ErPt7 (Fm-3m)
functional: DFT-r2SCAN
shear modulus: 63 GPa
Young's modulus: 174 GPa

Sr4ZrRu3O12 (C2/m), (11-1) surface plane
functional: DFT-r2SCAN
adsorption energy of H on an anion: -0.70 eV

LuIn7Al24P32 (P-43m)
functional: r2SCANh
computed band gap with spin-orbit coupling: 2.43 eV
density: 3.13 g/cm³
energy above competing phases: 41 meV/atom

TiAg3 (P4/nmm)
functional: DFT-r2SCAN
density: 8.96 g/cm³
energy above competing phases: 2 meV/atom
cohesive energy: 3.35 eV/atom
states at Fermi level: 0.32 per eV per atom

TaVI6 (P-31m), neutral Ta vacancy
functional: DFT-r2SCAN
change of the net moment by a vacancy: 0.37 μB

monoclinic tridymite (silicon(IV) oxide) (Cc), fluorine in an interstitial position
functional: DFT-r2SCAN
remark: with the framework broken
binding energy of one added F atom: -0.02 eV

olivine magnesium orthogermanate
functional: a fit to the RPA's screening (on r2SCAN's bands)
inverse range of the screening: 1.42 Å⁻¹

K2BaMnV2O8 (P-3m1)
functional: r2SCAN+U
computed least direct gap: 3.15 eV

ZrMnFe (Cmcm)
functional: DFT-r2SCAN
bulk modulus: 78 GPa

BaHf(BO3)2 (R-3c)
functional: DFT-PBEsol
remark: with most of the surface rearranged
mean surface energy of the equilibrium shape: 0.68 J/m²
share of the equilibrium shape on its main form of face: 55 %
flatness of the equilibrium shape: 1.19
elongation of the equilibrium shape: 1
sphericity of the equilibrium shape: 0.92
formation energy of a 5 nm particle: -2.946 eV per atom

Ti4GaN2 (P63/mmc)
functional: DFT-r2SCAN
density: 5.40 g/cm³
energy above competing phases: 60 meV/atom
cohesive energy: 5.80 eV/atom
states at Fermi level: 0.38 per eV per atom

HfSe (P-6m2), (0001) surface plane
functional: DFT-r2SCAN
surface energy: 1.47 J/m2